First-principles data

| compound | symmetry | case | theory | remark | result |
|---|---|---|---|---|---|
| WAlO4 | C2/m | +3% biaxial strain in the (100) plane, other dimensions held | GGA-PBEsol | doubtful | electron effective mass 2.12 electron masses |
| Cu3SbSe4 | I-42m | -2.25% biaxial strain in the (110) plane, other dimensions held | r²SCAN | - | mean distance to the nearest neighbour 2.389 Å; shortest distance from Sb to its first shell of neighbours 2.572 Å; longest distance from Sb to its first shell of neighbours 2.585 Å |
| Cr7Ge | I4/mmm | - | GGA-PBEsol | doubtful | formation energy -0.01 eV per atom |
| P4SeO7 | P-1 | under 2 GPa | rev-vdW-DF2 | doubtful | electron effective mass 0.87 electron masses |
| intermetallic Ti5Ir | P4/mmm | - | HSE12+SOC | - | density of states within about 0.2 eV of the Fermi level 0.635 states/eV per atom |
| orthorhombic CaZrO3 | Pnma | under 8 GPa | TM | - | computed smallest direct gap 4.217 eV |
| copper nickel oxide CuNiO2 | C2/m | - | GGA-PBEsol | - | density 6.331 g/cm³; mean distance to the nearest neighbour 1.845 Å; lattice constant a 4.958 Å; lattice constant b 2.906 Å; lattice constant c 5.858 Å; β of the conventional cell 106.6 ° |
| scandium indium nitride Sc5In2N7 | C2/m | C2/m ordering, 33% unlike pairs | r²SCAN+rVV10 | doubtful: it includes the strain energy of another functional's geometry | energy relative to the C2/m order with 38% unlike pairs -0.001 meV/atom |